[GGA-PBEsol] La5AuSn2 [No. 55]: formation energy = -0.67 eV atom⁻¹
[r²SCAN] Nb2Te3 [P21/m]: lattice constant a = 7.178 angstrom, b = 3.684 angstrom, unit cell dimension c = 9.933 angstrom, theoretical density = 7.472 g/cm³, nearest-neighbor distance averaged over all atoms = 2.762 angstrom, lattice parameter β (conventional cell) = 105.8 deg